Calculated properties

amorphous InGaZnO4 of low density (5.24 g/cm³), O atom (bonded to 1 In and 2 Zn; 3.75 Å from the defect) at an O vacancy (charge +2; the missing O was bonded to 1 In and 3 Zn; nearest metals In at 2.2 Å, Zn at 2.3 Å, Zn at 2.4 Å, Zn at 2.5 Å and Ga at 3.6 Å)
functional: DFT (r2SCAN)
remark: not checked against measurements; a learned potential made the glass; includes a lasting rearrangement of the glass; without the cell's charged background, about 0.2 eV higher per unit of positive charge; with the core hole its sign may differ
O 1s binding energy shift in the initial-state approximation, relative to the O mean in the pristine film: -0.45 eV
initial-state O 1s core-level binding energy shift relative to the same atom in the defect-free structure: 0.12 eV